First-principles data

With HSE06, we obtain for Ba2RuPbS6 in P4/mmm (P = 1 GPa) a calculated band gap of 0.00 eV.
Calculations on LaLu3As4 in Cmmm with TM yield a calculated band gap of 0.00 eV.